At the HSE06 level, a substitutional hafnium impurity at the silicon site in zinc-blende Ge0.5Si0.5 (ordered model, neutral) (remark: from a small supercell, whose images affect the defect strongly) shows an on-site IFC of Hf (isotropic) of 13.1 eV/Å².
According to r2SCAN, a substitutional hafnium impurity at the tin site in rutile SnO2 (space group P42/mnm) (neutral) has a smallest eigenvalue of the on-site force-constant matrix of Hf of 16.9 eV/Å², a Hf self-force constant in the principal direction of intermediate stiffness of 22.3 eV/Å² and a maximum principal value of the onsite force-constant tensor Φ_ii of the hafnium atom of 28.8 eV/Å².
At the HSE06 level, a substitutional hafnium impurity at the carbon site in 3C-SiC (space group F-43m) (neutral, Hf relaxed off the site, like an interstitial beside a vacancy) (remark: from a small supercell, whose images affect the defect strongly) shows a smallest eigenvalue of the on-site force-constant matrix of Hf of 13.6 eV/Å², a Hf self-force constant in the principal direction of intermediate stiffness of 36.2 eV/Å² and a maximum principal value of the onsite force-constant tensor Φ_ii of the hafnium atom of 36.2 eV/Å².
According to HSE06, a substitutional hafnium impurity at the aluminum site in zinc-blende AlAs (charge +1) has an on-site IFC of Hf (isotropic) of 14.1 eV/Å².
At the HSE06 level, Hf on C's site in C (space group Fd-3m) (neutral) (remark: from a small supercell, whose images affect the defect strongly) shows a smallest eigenvalue of the on-site force-constant matrix of Hf of 24.8 eV/Å², a Hf self-force constant in the principal direction of intermediate stiffness of 72.1 eV/Å² and a maximum principal value of the onsite force-constant tensor Φ_ii of the hafnium atom of 72.1 eV/Å².